At the r²SCAN level, Pu2(CN2)3 (C2/m, No. 12) shows a ΔE_hull of 0.0 meV per atom, an E_coh of 6.03 eV atom⁻¹, a calculated density of 6.59 g/cm³ and a formation enthalpy with spin-orbit coupling of -0.740 eV atom⁻¹. According to r²SCAN, Mg8AuZn2 (C2/m, No. 12) has a V/N of 19.8 Å³ per atom. According to r²SCAN, Cu2Au5Ga (I4/mmm, No. 139) has an unscreened free-carrier plasma energy ħω_p of 6.89 eV, a minimum unscreened plasma energy over polarizations of 6.72 eV, a LSPR quality factor −ε′/ε″ (λ = 633 nm) of 1.1, a fraction of incident sunlight absorbed by an opaque specimen of 24 %, a visible transmittance T_vis at a film thickness of 10 nm of 34 % and a hyperbolic spectral bandwidth Δ(ħω) of 0.00 eV. At the r²SCAN level, AgPdAs2O7 (C2, No. 5) shows a calculated density of 5.56 g/cm³. At the r²SCAN level, Pd2Pt5Zn2 (C2/m) shows a ⟨V_Bader⟩(Pd) of 14.2 Å3, a ⟨V_Bader⟩(Pt) of 16.9 Å3 and a ⟨V_Bader⟩(Zn) of 10.1 Å3. According to r²SCAN, Ag2Cr2PS6 (C2/m, No. 12) has an effective mass of electrons of 6.70 m0. According to r²SCAN, NaPuF5 (P-1, No. 2) has an effective mass of electrons of 24.00 m0. At the r²SCAN level, Hf3Rh2Sn3 (P-62m, No. 189) shows an imaginary dielectric function ε2 (interband only) at 0.5 eV of 51, an imaginary dielectric function ε2 (interband only) at 0.75 eV of 42, an imaginary dielectric function ε2 (interband only) at 1 eV of 63, an imaginary dielectric function ε2 (interband only) at 1.25 eV of 41, an imaginary dielectric function ε2 (interband only) at 1.5 eV of 33 and an imaginary dielectric function ε2 (interband only) at 2 eV of 20. At the r²SCAN level, LaZr2Si4 (Immm) shows an imaginary dielectric function ε2 (interband only) at 0.5 eV of 61, an imaginary dielectric function ε2 (interband only) at 0.75 eV of 42, an imaginary dielectric function ε2 (interband only) at 1 eV of 32, an imaginary dielectric function ε2 (interband only) at 1.25 eV of 27, an imaginary dielectric function ε2 (interband only) at 1.5 eV of 28 and an imaginary dielectric function ε2 (interband only) at 2 eV of 23. At the r²SCAN level, Ca2CoIn8 (P4/mmm) shows a magnetization M of 0.00 μB/atom. According to r²SCAN+U, Cu3FeO6 (Cmmm, No. 65) has an electron effective mass along b of 0.91 m0, an electron effective mass along the a axis of 1.0 m0 and an effective electron mass in the c direction of 3.0 m0. According to r²SCAN, Cu3Si (tricopper silicide) (Pmmn, No. 59) (remark: metallic, and in good metals electrons carry most of the heat) has an electronic thermal conductivity from the Wiedemann–Franz law at 300 K of 120 W/m-K, a ratio of bulk modulus to shear modulus of 2.47, a P-wave velocity VP of 5.68 km s⁻¹, a sound velocity vT (shear mode) of 2.91 km s⁻¹, an average sound speed v_avg of 3.26 km s⁻¹, a Debye temperature θD of 429 K and a minimum lattice contribution to the thermal conductivity of 1.2 W/m-K. At the r²SCAN shifted to the HSE06 gap level, Ca2Si5N8 (P21, No. 4) shows a static index of refraction (electronic only) of 2.01, an ion-clamped dielectric constant of 4.03, a 589 nm refractive index of 2.05, a long-wavelength refractive-index anisotropy of 0.014, a birefringence at a wavelength of 589 nm of 0.015 and a νd of 37. At the r²SCAN level, VMnNi4 (C2/m) shows a shear modulus μ of 87.4 GPa, a Young's modulus of 226 GPa, a Poisson's ratio (μ) of 0.29, a calculated density of 8.39 g/cm³, a bulk modulus of 181 GPa and a universal anisotropy index (5G_V/GR + KV/KR − 6) of 1.7. At the r²SCAN+U shifted to the HSE06 gap level, K2Co3(SO4)3(OH)2·2H2O (Cmc21) shows a real part of the refractive index for E ∥ a at 589 nm of 1.64, a b-axis refractive index at 589 nm of 1.62 and an index of refraction along c at a wavelength of 589 nm of 1.63. At the r²SCAN shifted to the HSE06 gap level, RbGd(SO4)2 (P2/c, No. 13) shows a static index of refraction (electronic only) of 1.57, an ion-clamped dielectric constant of 2.47, a 589 nm refractive index of 1.58, a long-wavelength refractive-index anisotropy of 0.036, a birefringence at a wavelength of 589 nm of 0.037 and a νd of 96. At the r²SCAN+rVV10 level, ScAlPo3 (Ama2) shows a ⟨q_Bader⟩(Sc) of 1.63 e, a ⟨q_Bader⟩(Al) of 1.75 e and a ⟨q_Bader⟩(Po) of -1.13 e. According to r²SCAN, La2CCl (R-3m, No. 166) has an imaginary dielectric function ε2 (interband only) at 3 eV of 3.6 and an imaginary dielectric function ε2 (interband only) at 5 eV of 5.1. According to r²SCAN, HoRhSi (Pnma, No. 62) has a ⟨V_Bader⟩(Ho) of 15.3 Å3, a ⟨V_Bader⟩(Rh) of 20.7 Å3 and a ⟨V_Bader⟩(Si) of 16.9 Å3. At the r²SCAN level, SrNi6Ga4 (P-6m2, No. 187) shows a second-order elastic constant C11 of 191 GPa, a second-order elastic constant C12 of 103 GPa, a second-order elastic constant C13 of 100 GPa, a second-order elastic constant C33 of 187 GPa and a second-order elastic constant C44 of 55.9 GPa. At the r²SCAN level, La3Sn4 (Cmcm, No. 63) shows a ⟨V_Bader⟩(La) of 25.9 Å3 and a ⟨V_Bader⟩(Sn) of 35.4 Å3. According to r²SCAN, LiHfSnS4 (Imma) has a N(EF) including spin-orbit coupling of 0.25 per eV per atom. According to r²SCAN, LaScRh2Ga2 (P-3m1, No. 164) has a lightness (L*) of 76, an a* value of 3, a b* coordinate in CIELAB colour space of 4 and a metric chroma C*ab of 5. According to r²SCAN, Zr6MnBi2 (P-62m, No. 189) has a N(EF) including spin-orbit coupling of 0.56 per eV per atom.